monoclinic HfMo₂O₆ [P2₁/c, No. 14] / r²SCAN+U / magnetic moment 0.44 μB/atom
orthorhombic HgCdOSe [Pca2₁, No. 29] / r2SCAN / magnetic moment 0.00 μB/atom
orthorhombic YNb₂O₆ [Pmc2₁, No. 26] / r2SCAN (remark: the magnetic order is undecided) / magnetic moment 0.11 μB/atom
Na3Cu3P2 [R-3m] / r2SCAN / magnetic moment 0.00 μB/atom
monoclinic ScHf₈TiN₁₂ [C2/m, No. 12] / LDA / magnetic moment 0.00 μB/atom
monoclinic Ga₄Cr₅Se₁₂ [P2/m, No. 10] / r²SCAN+rVV10 (remark: the magnetic order is undecided) / magnetic moment 0.85 μB/atom
orthorhombic CeZr₂N₄ [Pnma, No. 62] / r2SCAN / magnetic moment 0.00 μB/atom
triclinic La₄Ti₂₆N₃₉ [P1, No. 1] / r2SCAN / magnetic moment 0.00 μB/atom